DFT results

Si(111) with one H on each top Si atom, etch step (*Si)3SiH + Cl2(g) → (*Si)3SiCl + HCl(g) (Cl2 replacing H), 1.15 nm² supercell
functional: RPBE//r2SCAN+rVV10
remark: not checked against measurements
adsorption energy before reaction (negative if bound): 0.15 eV
net reaction energy including product desorption, relative to the separated reactants: -2.46 eV
reaction energy from the separated reactants to the adsorbed products, before desorption: -2.41 eV
reaction energy of the product desorption step: -0.05 eV

α-cristobalite SiO2(101) with 4.9 single silanols per nm², reaction O-WF5* + GeH4 → O-WHF4* + GeH3F (ligand swap with a co-reactant; following O-H* + WF6 → O-WF5* + HF; the grafted W is bonded to one O of the surface), 1.63 nm² cell
functional: HSE06-D3(BJ)//r2SCAN+rVV10
remark: not checked against measurements
adsorption energy before reaction (negative if bound): -0.32 eV
overall reaction energy, from separated reactants to separated products: 1.18 eV
E_rxn at the most stable site found (separated products vs. separated reactants): 1.19 eV
reaction energy from separated reactants to adsorbed products, before desorption: 0.49 eV
E_des (product): 0.69 eV